Calculated properties

r²SCAN predicts that CaGaAs (Pnma) has a mean net atomic charge of Ca from Bader analysis of 1.44 e, a mean net atomic charge of Ga from Bader analysis of 0.06 e and a mean net atomic charge of As from Bader analysis of -1.50 e.
r²SCAN predicts that SrRhO3 (Cmcm) has a mean net atomic charge of Sr from Bader analysis of 1.60 e, a mean net atomic charge of Rh from Bader analysis of 1.56 e and a mean net atomic charge of O from Bader analysis of -1.05 e.
r²SCAN gives NiAuF (Pmn21) a principal EFG component Vzz at the Ni site of 5.09 ×10²¹ V/m², an asymmetry parameter of the electric field gradient at Ni of 0.51, an unsigned quadrupole coupling constant (QCC) of Ni of 19.9 MHz, a highest NQR transition frequency for Ni of 10.4 MHz, a principal EFG component Vzz at the F site of -9.26 ×10²¹ V/m² and an asymmetry parameter of the electric field gradient at F of 0.98.
r2SCAN+rVV10 predicts that NaPuGe2Br8 (P2/m) has a ΔHf of -1.18 eV/atom.
r²SCAN predicts that SmAu3Al7 (R-3c) has a CIE L* of 81, a CIELAB red-green coordinate a* of 0.00, a b* of 1 and a chroma (C*ab) of 1.
r²SCAN gives YbGa5 (I4/mmm) a real dielectric function ε1(633 nm) of -1.4 and an imaginary dielectric function ε2(633 nm) of 28.
r²SCAN predicts that ScIrIn2 (Cmcm) has a NN Sc–Ir separation of 2.70 Å and a NN Ir–In separation of 2.77 Å.
r²SCAN gives V2RuIr (Amm2) a DOS at the Fermi level (SOC included) of 0.59 per eV per atom and a cohesive energy Ec including the spin-orbit interaction of 5.89 eV/atom.
r²SCAN predicts that SrIrIn4 (Cmcm) has a NN Ir–In separation of 2.66 Å, a distance between nearest indium atoms of 2.99 Å and a NN Sr–In separation of 3.36 Å.
r²SCAN gives Ba2RhNbO6 (P63/mmc) an electron effective mass in the ab plane of 2.2 m0 and a c-axis electron effective mass of 12 m0.
r²SCAN gives Sr2Pd4InSi3 (P-4m2) a G-modulus of 33.1 GPa, an E-modulus of 89.3 GPa, a Poisson ratio (ν) of 0.35, a ρ of 6.79 g/cm³, a bulk modulus of 98.6 GPa and a universal anisotropy index A^U of 0.56.
r²SCAN predicts that the 99Ru Mössbauer spectrum of LaRu2As2 (P4/nmm) has an average isomer shift relative to Ru metal of -0.45 mm/s.
r²SCAN gives Ca2Ni3CuSi4 (P-4m2) a volume per atom of 15.2 A^3/atom.
r2SCAN+rVV10 gives BiScSe (P4/nmm) a ⟨V_Bader⟩(Bi) of 32.5 Å^3, a ⟨V_Bader⟩(Sc) of 11.8 Å^3 and a ⟨V_Bader⟩(Se) of 31.3 Å^3.
r²SCAN gives LaScZn2Ga2 (P-3m1) a ⟨ε2^inter⟩ (800–2500 nm) of 24.
r²SCAN gives Y4IrAl (F-43m) a real dielectric function ε1(633 nm) of 4.9 and an imaginary dielectric function ε2(633 nm) of 15.
HSE06 predicts that TiVO4 (Cmmm) has a maximum absolute local magnetic moment on V (atomic-sphere integration) of 0.82 μB.
r²SCAN gives Y7Pt2S2 (Imm2) a resistivity–mean free path product along the worst axis of 101 ×10⁻¹⁶ Ω m².
r2SCAN+rVV10 predicts that Sn6As2TeSe3 (C2/m) has a mean net atomic charge of Sn from Bader analysis of 0.81 e, a mean net atomic charge of As from Bader analysis of -0.84 e, a mean net atomic charge of Te from Bader analysis of -0.65 e and a mean net atomic charge of Se from Bader analysis of -0.85 e.
r²SCAN gives HfZnIn2 (P4/mmm) a real dielectric function ε1(633 nm) of 8.6 and an imaginary dielectric function ε2(633 nm) of 30.
r²SCAN predicts that Ba2InGa3Al4 (P-4m2) has an unscreened plasma energy of the conduction electrons of 3.58 eV, a minimum unscreened plasma energy over polarizations of 1.66 eV, a lowest volume plasmon energy Ep of 11.85 eV, a total solar absorptance of an opaque surface of 40 %, a T_lum (film thickness 10 nm) of 15 % and a width of the photon-energy range with hyperbolic dispersion of 0.02 eV.
r2SCAN+rVV10 gives Cs2MgCl4 (Pnma) a mean net atomic charge of Cs from Bader analysis of 0.88 e, a mean net atomic charge of Mg from Bader analysis of 1.71 e and a mean net atomic charge of Cl from Bader analysis of -0.87 e.
r²SCAN gives LaRh2Zn9 (I41/amd) a resistivity–mean free path product along the worst axis of 21.5 ×10⁻¹⁶ Ω m².
r²SCAN gives Eu5Pt2 (C2/c) an unscreened plasma frequency of 1.63 eV, a Fermi velocity vF (rms) of 2.00 ×10⁵ m/s, an interconnect figure of merit ρλ of 43.5 ×10⁻¹⁶ Ω m², a minimum plasma frequency of 1.49 eV, a maximum plasma energy ħω_p of 1.74 eV and a ρ0λ along the best axis of 39.6 ×10⁻¹⁶ Ω m².